DFT results

At the ωB97M-V/SMD//B3LYP-D4 with no outer waters and a literature proton hydration energy level, the aqueous equilibrium [As(HPO4)(OH)4]⁻ ⇌ [AsO2(HPO4)(OH)]²⁻ + H2O + H⁺ (ligand, in any protonation state: phosphate) (remark: this method missed its lab check; the method's mean absolute error on like measurements is 4.1 log units) shows an acid ionization constant (pK_a) at 25 °C of 2.2 and a standard Gibbs free energy of reaction at 25 °C of 12.3 kJ mol⁻¹.

According to r2SCAN-D4/SMD//B3LYP-D4 with no outer waters and a literature proton hydration energy, the aqueous-phase process [Mn(C2H3O2)(H2O)4]⁺ + H2O → [Mn(C2H3O2)(OH)(H2O)4] + H⁺ (ligand, in any protonation state: acetate) (remark: the same calculation in ωB97M-V/SMD missed its lab check; the method's mean absolute error on like measurements is 4.0 log units) has an acid ionization constant (pK_a) at 25 °C of 12.1.

According to ωB97M-V/SMD//B3LYP-D4 with 12 explicit outer waters, [Au(HSO4)(H2O)] = [Au(SO4)(H2O)]⁻ + H⁺ in aqueous solution (ligand, in any protonation state: sulfate) (remark: this method missed its lab check; the method's mean absolute error on like measurements is 1.6 log units; a species often fell apart among outer waters) has an acid ionization constant (pK_a) at 25 °C of -3.2 and a standard Gibbs free energy of reaction at 25 °C of -18.2 kJ mol⁻¹.

At the r2SCAN-D4/SMD//B3LYP-D4 with no outer waters and a literature proton hydration energy level, [Fe(C6H6O7)(H2O)3] = [Fe(C6H5O7)(H2O)3]⁻ + H⁺ in aqueous solution (ligand, in any protonation state: citrate) (remark: the same calculation in ωB97M-V/SMD missed its lab check; the method's mean absolute error on like measurements is 4.0 log units) shows an acid ionization constant (pK_a) at 25 °C of 4.3.

At the r2SCAN-D4/SMD//B3LYP-D4 with 12 explicit outer waters level, the aqueous-phase reaction Ge(H2PO4)2(OH)2(H2O) + H2O → Ge(H2PO4)2(OH)3(H2O)⁻ + H⁺ (ligand, in any protonation state: phosphate) (remark: the same calculation in ωB97M-V/SMD missed its lab check; the method's mean absolute error on like measurements is 2.6 log units; a species may have a lower form) shows an acid ionization constant (pK_a) at 25 °C of -0.5.

At the r2SCAN-D4/SMD//B3LYP-D4 with no outer waters and a literature proton hydration energy level, the reaction [Hf(C6H4O2)(H2O)6]²⁺ ⇌ [Hf(C6H4O2)(OH)(H2O)4]⁺ + H2O + H⁺ in aqueous solution (ligand, in any protonation state: catecholate) (remark: the same calculation in ωB97M-V/SMD missed its lab check; the method's mean absolute error on like measurements is 4.0 log units) shows an acid ionization constant (pK_a) at 25 °C of -2.8.

According to PBE0-D3(BJ)/SMD//B3LYP-D4 with no outer waters and a literature proton hydration energy, the acid dissociation [Sn(C2H7O7P2)(H2O)4]⁺(aq) ⇌ [Sn(C2H6O7P2)(H2O)3](aq) + H2O + H⁺(aq) (ligand, in any protonation state: 1-hydroxyethane-1,1-diphosphonate) (remark: the same calculation in ωB97M-V/SMD missed its lab check; the method's mean absolute error on like measurements is 4.1 log units) has an acid ionization constant (pK_a) at 25 °C of -2.8.

At the r2SCAN-D4/SMD//B3LYP-D4 with 12 explicit outer waters level, the protolytic equilibrium [Zr(C6H5O7)(OH)(H2O)4] ⇌ H⁺ + [Zr(C6H5O7)(OH)2(H2O)2]⁻ + H2O in aqueous medium (ligand, in any protonation state: citrate) (remark: the same calculation in ωB97M-V/SMD missed its lab check; the method's mean absolute error on like measurements is 2.6 log units) shows an acid ionization constant (pK_a) at 25 °C of 1.3.